DFT results

* (10-10) wurtzite aluminum nitride surface, 13.5 Å film: HSE06@PBE electron affinity χ 2.6 eV [experiment: AlN (wurtzite, P63mc): electron affinity 1.9 eV (298 K)]
* (11-20) hexagonal indium(III) nitride surface, 5.3 Å film: revPBE+D3(BJ) electron affinity χ 4.7 eV [experiment: InN (P63mc): electron affinity 5.8 eV (approximate)]
* Janus SnSSe, two-dimensional crystal, 2 layers: DFT (r2SCAN) (remark: doubtful) electron affinity χ 5.5 eV
* (100) β-cuprous aluminate surface, 13.0 Å film: DFT (PBEsol) electron affinity χ 4.2 eV
* (010) M'-yttrium tantalate surface (P2/c, no. 13), 10.8 Å film: DFT (PBE) electron affinity χ 3.3 eV
* Sn3S2Se3Te, sheet: DFT (PBE) electron affinity χ 5.3 eV
* CrSiTe3 (chromium silicon telluride), two-dimensional crystal: LAK electron affinity χ 4.3 eV
* YIn2N3 (Immm), (010) surface, 9.7 Å film: HSEsol electron affinity χ 3.5 eV
* (100) ferroelectric orthorhombic zirconium dioxide surface, 5.3 Å film: DFT (PBE) (remark: doubtful: a label or description may not fit the structure that was computed) electron affinity χ 3.3 eV [experiment: ZrO2 (phase not stated): electron affinity 2.5 eV]
* gray tin (tin), (110) surface, 9.4 Å film, hydrogen-capped: DFT (PBE) electron affinity χ 4.3 eV
* MgHfN2 (I-42d), (110) surface, 6.9 Å film: optB88-vdW electron affinity χ 2.6 eV
* MgSiO3 (magnesium metasilicate) (C2/m, no. 12), (100) surface, 15.5 Å film: HSE06@PBE electron affinity χ 2.8 eV
* (001) alpha-lead(II) fluoride surface, 3.9 Å film: AM05 electron affinity χ 2.2 eV
* (110) zinc-blende ZnTe surface, 8.7 Å film: DFT (PBE) electron affinity χ 3.5 eV [experiment: ZnTe (F-43m): electron affinity 3.5 eV (approximate value)]
* cadmium zinc telluride Cd3ZnTe4 (Cm, no. 8), (010) surface, 4.5 Å film: DFT (r2SCAN) electron affinity χ 3.0 eV
* GaN, (110) film, about 10 Å thick, with In for the outermost Ga: DFT (PBE) electron affinity χ 4.3 eV